DFT results

[r²SCAN+rVV10] Y3Bi4O8Cl5 (P4mm) (remark: or more): electron mass in the heaviest direction = 50 mₑ, hole mass in the heaviest direction = 50 mₑ